Computed values

| Crystal | Space group | Case | Method | Remark | Surface energy [J/m2] | lab value |
|---|---|---|---|---|---|---|
| CaSc2Au3 | P4/mmm, No. 123 | (103) surface plane | DFT-r2SCAN | - | 1.08 | - |
| HoIn15Sb16 | Cm, No. 8 | (010) surface plane | r2SCAN+rVV10 | - | 0.49 | - |
| MnFe3 | P4/mmm | (103) surface | DFT-r2SCAN | - | 2.30 | - |
| Ti5Si4 | P41212 | (111) surface | DFT-PBEsol | - | 2.37 | - |
| NbPtSi | Pnma | (210) surface | DFT-r2SCAN | - | 1.90 | - |
| 1T-MoS2 | P-3m1 | (01-11) surface | rev-vdW-DF2 | perhaps lowered by a distortion | 0.35 | - |
| cubic ceria | - | (111) surface plane | DFT-r2SCAN | - | 0.86 | CeO2 (Fm-3m): mean surface energy = 0.86 J/m² (surface enthalpy, hydrated surface, averaged over facets, calorimetry on nanoparticles) |
| Be8Sn7CAs12P4 | P1, No. 1 | (210) surface plane | DFT-r2SCAN | - | 0.80 | - |
| PrPd3Zn2 | P6/mmm, No. 191 | (10-11) surface plane | DFT-r2SCAN | - | 1.39 | - |
| Ga4V2O9 | P-3c1 | (01-12) surface | r2SCAN+U | - | 1.40 | - |
| Ti6AlSb | Pm-3, No. 200 | (312) surface plane | DFT-PBEsol | - | 1.98 | - |
| RhGa15Ge4Sb8Te4 | Cm, No. 8 | (110) surface plane | r2SCAN+rVV10 | - | 0.74 | - |